* tetragonal Ag$_{2}$AuCoIn$_{2}$ (#115): r2SCAN formation energy 0.16 eV/atom
* Sn4N2TeSe (P-6m2): PET-MAD-S 1.6 (machine-learned potential) formation energy 0.34 eV/atom
* trigonal ordered Sr$_{0.5}$Ca$_{0.5}$AuSn (#164): OFR2 formation energy -0.74 eV/atom
* monoclinic AlNaO$_{4}$Si (#5): revTPSS (remark: doubtful: it includes the strain energy of another functional's geometry) formation energy -2.72 eV/atom [expt.: AlNaO4Si (nepheline, P63): formation enthalpy -2092.1 kJ/mol (298 K, from the elements, adjusted for consistency with phase equilibria)]
* tetragonal Ag$_{2}$BeHfS$_{4}$ (#121): PBEsol formation energy -0.75 eV/atom
* RuCoGe2Si2 (R-3m): PBEsol formation energy -0.27 eV/atom
* rhombohedral AsCdP (#160): PBEsol formation energy 0.15 eV/atom
* rhombohedral F$_{6}$HgRh (#148): HSE06 formation energy -1.61 eV/atom
* monoclinic O$_{4}$PtTi (#10): LDA (remark: doubtful: it includes the strain energy of another functional's geometry) formation energy -2.12 eV/atom
* cubic FeMg$_{4}$Ni$_{4}$Ru$_{3}$Ti$_{4}$ (#215): rev-vdW-DF2 (remark: doubtful: it includes the strain energy of another functional's geometry) formation energy -0.30 eV/atom
* trigonal AlCo$_{2}$Si$_{2}$ (#164): r2SCAN formation energy -0.47 eV/atom
* orthorhombic GeScSi (#63): r2SCAN formation energy -0.43 eV/atom
* tetragonal Al$_{4}$Fe$_{2}$IrRh (#123): PET-OMat-S (machine-learned potential) formation energy -0.67 eV/atom
* Co4CuRhAl2 (Cmmm): PET-OMat-S (machine-learned potential) formation energy -0.21 eV/atom
* cubic Co$_{2}$InZr (#225): LDA formation energy -0.36 eV/atom
* hexagonal AlAsC$_{2}$Mn$_{4}$ (#187), ferromagnetic configuration: PBEsol formation energy -0.17 eV/atom